Computed values

## Al7As5Se3 [Pmc21]
DFT-HSE06 results
theoretical least direct gap: 2.91 eV

## rock-salt PbTe [Fm-3m], (210) surface
r2SCAN+rVV10 results
surface energy: 0.43 J/m²

## Mg17Co3O20 [I4/m]
DFT-HSE06 results
theoretical band gap: 4.49 eV

## In2 Mn6 O9 [P-31m, No. 162]
r2SCAN+U results
density: 5.80 g/cm³
energy above competing phases: 53 meV/atom

## Ge6 Hg1 In14 S28 [P-1, No. 2]
r2SCAN, harmonic results
lowest optical phonon at Γ (negative if imaginary) by r2SCAN: 24 cm⁻¹
highest phonon at Γ without the LO shift by r2SCAN: 332 cm⁻¹
lowest phonon among the waves that double the cell (negative if imaginary) by r2SCAN: 25 cm⁻¹
most imaginary phonon (negative, or 0 if there is none) by r2SCAN: 0 cm⁻¹
top of the phonon spectrum by r2SCAN: 338 cm⁻¹
mean phonon frequency by r2SCAN: 174 cm⁻¹

## Mo1 Te1 Ti1 [P4/nmm, No. 129]
rev-vdW-DF2 results
density: 7.56 g/cm³
energy above competing phases: 120 meV/atom
states at Fermi level: 0.54 per eV per atom

## Ge1 Ni2 Te1 [P3m1, No. 156]
DFT-r2SCAN results
shear modulus: 25 GPa
Young's modulus: 64 GPa

## gold(III) phosphate (AuPO4) [P4/n, No. 85]
r2SCAN+D4 results
density: 5.98 g/cm³
energy above competing phases: 31 meV/atom